Sc4Pd4SnPb (P4/m) was studied in DFT-LDA, where its theoretical VBM–CBM gap equals 0.00 eV.
The (11-20) surface of LaMnSbO6 (P312) (d_slab = 5.1 Å) was studied in TASK, where its theoretical VBM–CBM gap equals 1.32 eV.